Simulation summary

Calculations on CoMo in Pm-3m with r²SCAN (remark: not the ground state) yield a volume of 13 Å³/atom.
Calculations on tetragonal Pd4CuSi3 in P4/mmm, tetragonal with PET-MAD-S 1.6 (machine-learned potential) yield a volume of 14 Å³/atom.
With LDA, we obtain for Pb2SnSTe2 in P3m1 (+1.6% biaxial strain in the (0001) plane, other dimensions held) a calculated smallest direct gap of 0.208 eV.
Calculations on tetragonal K2NaLuF6 in I4/m, tetragonal (at the lattice parameters of Rb2NaLuF6) with PBEsol yield a static dielectric constant of 18.
Calculations on tetragonal Pt2AuCu5 in I4/mmm, tetragonal with r²SCAN yield a formation energy of -0.1 eV/atom.
With HSE06, we obtain for A15 Ta3Sn (ε = -1.5% along [111], all other strain components zero) (remark: doubtful: the k-mesh, or the interpolation on it, may be too coarse) a density of states within about 0.2 eV of the Fermi level of 0.842 states/eV per atom.
Calculations on tetragonal Zn2GaPN4 in I-4, tetragonal (biaxial ε∥ = +3%, (001) plane) with PBEsol yield an energy relative to the unstrained cell of 13.74 meV/atom and a mean in-plane stress, positive in tension of 6.724 GPa.
Calculations on orthorhombic YPd in Cmcm, orthorhombic with OFR2 yield a volume of 22 Å³/atom.
Calculations on Sn6SiS6O2 in Imm2 with rVV10 (remark: doubtful) yield a hole mass (harmonic mean over directions) of 0.714 m_e.
With PBEsol, we obtain for monoclinic Li3SbSe3S in Cm, monoclinic a lowest optical phonon at the zone centre (negative if imaginary) of 51.64 cm⁻¹.
Calculations on rhombohedral Pb2HfZrO6 in R3, rhombohedral with LDA yield a calculated band gap of 2.9 eV.
Calculations on rhombohedral AgYSSe in R3m, rhombohedral with HSE06 yield a calculated band gap of 2.7 eV.